MnP-type platinum silicide, cadmium substituting for silicon, 1-in-16 replacement; r2SCAN+rVV10 (remark: doubtful: it includes the strain energy of another functional's geometry); substitution energy: 0.29 eV
MnFe<sub>4</sub>CoNi<sub>2</sub> (space group P2/m), neutral manganese-on-nickel antisite defect, cell size N<sub>atoms</sub> = 32; vdW-DF2 (remark: doubtful); mean density of states in a window of roughly ±0.4 eV centred on E<sub>F</sub>: 1.282 states/eV per atom; spin polarization around the Fermi energy: 1.10 %; net spin magnetic moment per cell: 27.75 Bohr magnetons; maximum spin magnetic moment on a single atom: 2.071 Bohr magnetons
(001)-oriented PdCuSn surface (space group I4/mmm), 20.3 Å thick; OFR2 (remark: doubtful: it includes the strain energy of another functional's geometry); E<sub>surf</sub>: 0.87 J m⁻²
(110)-oriented BaSr<sub>4</sub>Zn surface (space group P4/mmm), 8.5 Å thick; HISS (remark: doubtful: it includes the strain energy of another functional's geometry); E<sub>surf</sub>: 0.33 J m⁻²